DFT results

1. hexagonal Co in P6_3/mmc, hexagonal, randomly placed interstitial H atoms, c = 3.1/100 per lattice site, FM starting guess, static ions, averaged over current directions: PBEsol + Kubo-Greenwood (remark: not checked against measurements; the extrapolation to zero broadening is over 20% unsure; may be somewhat high, as the method gives the perfect crystal a resistivity too; functionals differ widely on it) spin-up residual resistivity (spin parallel to the initial moments) 6.1 μΩ cm, spin-down residual resistivity (spin antiparallel to the initial moments) 7.2 μΩ cm